First-principles data

According to r²SCAN, W diffusion along the coincidence interface of Mo(110) with Ti-terminated TiN(111) (14:13 heterointerface supercell, azimuthal angle 0.8°, misfit strain of 0.2% and -2.7% accommodated in TiN) (remark: this method missed its lab check; an idealized interface) has a migration energy of the W–vacancy pair on Mo sites along [-111] of 1.44 eV and a migration energy of the W–vacancy pair on Mo sites along [1-12] of 1.44 eV.

According to RPBE//rev-vdW-DF2, the reaction SiH2I2* → SiH2I* + I* on Si-terminated IrSi(011) (axes b < a < c) precovered with 2.5 CH2CHCH2 per nm² (supercell area of 1.57 nm²) (remark: it may split as it lands; the saddle is mainly another motion than the bond's breaking; the reactant is unbound in this method, so this means little) has an activation energy from the adsorbed reactant of 1.75 eV.

At the HSE06-D3(BJ) on r2SCAN+rVV10 geometries level, a bilayer of GaSe-type In2SSe (Se-In-In-S from the bottom) on GaSe-type In2SSe (S-In-In-Se from the bottom) in AbbA AbbA stacking (bottom-up stacking notation, uppercase anions) (remark: not checked against measurements; sensitive to the layer spacing, which this method didn't relax) shows a relative energy with respect to AbbA BccB stacking of 126.95 meV per unit cell.

According to rev-vdW-DF2, H in place of one Al atom 2.7 Å below the Al-terminated γ-TiAl(110) surface (indices of the four-atom cell, H sits at the side of the vacancy, whose formation is included) has a height of H relative to the top atomic plane of the clean surface of -2.78 Å, a displacement Δr of H from its nominal lattice site of 1.45 Å, a nearest-neighbor H–Ti distance of 2.02 Å, a H Bader charge of -0.58 e and a maximum relaxation distance of any host atom of 0.13 Å.

At the G0W0@ωB97X-D3(BJ)//ωB97X-D3(BJ) level, gaseous GaMe(OSiMe3) (name: methyl(trimethylsiloxo)gallium) (remark: not checked against measurements) shows an ionisation energy of occupied level 13, counted from the highest, degenerate levels grouped of 21.9 eV, an ionisation energy of occupied level 14, counted from the highest, degenerate levels grouped of 22.2 eV, an ionisation energy of occupied level 15, counted from the highest, degenerate levels grouped of 22.7 eV, an ionisation energy of occupied level 16, counted from the highest, degenerate levels grouped of 26.0 eV, an ionisation energy of occupied level 17, counted from the highest, degenerate levels grouped of 26.2 eV and an ionisation energy of occupied level 18, counted from the highest, degenerate levels grouped of 29.1 eV.

According to HSE06 on r2SCAN geometries, a Zn atom (neighbours O at 1.91, 1.92, 1.99 and 2.13 Å; nearest metal Zn at 2.77 Å; 3.87 Å from the defect) at an O vacancy (charge +2; the missing O was bonded to 3 Ga; nearest metals Ga at 1.8 Å, Ga at 2.2 Å, Ga at 2.5 Å, Zn at 2.9 Å and Zn at 3.8 Å) in amorphous gallium-zinc oxide (1:1 Ga:Zn) (remark: such values missed their lab check; a learned potential made the glass; includes a lasting rearrangement of the glass) has a ⁶⁷Zn quadrupole coupling constant (C_Q) of 23.2 MHz and an asymmetry parameter η of the electric field gradient tensor of 0.58.

At the HSE06 ΔSCF on r2SCAN+rVV10 geometries level, an N atom (bonded to 2 H and N, and to Hf of the surface; donating an H bond to O) of intact adsorbed N2H4 on surface-hydroxylated m-HfO2(001) (7.6 OH_br/nm²) (coverage 0.95 × 10¹⁴ cm⁻²) (remark: its lab check passed, but had no case like this) shows a N 1s BE (vs. E_vac of the adsorbate-free surface, one-point calibration to experiment) of 405.84 eV.

At the RPBE at r2SCAN's lattice level, Si-site B paired with a missing O atom in tetragonal HfO4Si (I4_1/amd) (charge 0, Cs symmetry, local vibrational mode: the highest of 2) (remark: its lab check passed, but had no case like this) shows a wave number within the harmonic approximation of 1214 1/cm.

According to rev-vdW-DF2, the band of the rock of BH2 bonded to two Ge (mixed with the bend of GeH bonded to B and two Ge; one mode per cell) at the reacting site after the step BH3(g) → BH2* + H* (at the two atoms of one dimer (bare Ge and bare Ge)) on clean 2×1-reconstructed Ge(001) surface (2.6 nm² surface cell) (remark: other bonds also changed, which the equation doesn't show; the product may have lower forms) has a wave number (harmonic) of 555 1/cm.

At the HSE level, Mg on Al's site next to Y on Al's site in wurtzite AlN (P63mc) (charge +1, spin 1, about C1 symmetry, nucleus: Al with 4 N at 1.86 to 1.90 Å, 3.66 Å from the atom with the most spin) shows a quadrupole coupling constant C_Q(²⁷Al) of 4.87 MHz, a η_Q of 0.87, a site spin magnetisation (Voronoi-cell integration) of -0.004 electrons, a s-orbital spin population in the atom's PAW sphere of -0.003 electrons, a PAW-sphere p spin population of the atom of -0.006 electrons and an atomic d spin population ρ_d (PAW sphere) of 0.004 electrons.

At the DD-PBE0 on HSE06 geometries level, F on O's site next to interstitial F in monoclinic ZrO2 (P21/c) (charge -1, spin 1/2, on the O site with 3 Zr at a mean 2.09 Å, about C1 symmetry, nucleus: Zr with 7 O at 2.05 to 2.21 Å, 4.08 Å from the atom with the most spin) shows a site spin magnetisation (Voronoi-cell integration) of 0.009 electrons.

According to ωB97M-V/SMD//B3LYP-D4 with no outer waters, the aqueous [Ru(C2H7NO)2(H2O)2]²⁺ ion (octahedral, singlet, ligand bound by 2 alcohol OH and 2 amine N, protonated at coordinated alcohol O ×2; ligand, in any protonation state: ethanolamine) has an ε_HOMO of -8.092 eV, an E_LUMO (possibly a diffuse state) of 0.555 eV, a solvation free energy (continuum model) of -792.4 kJ/mol and a dipole moment in the center-of-mass frame of 0.86 D.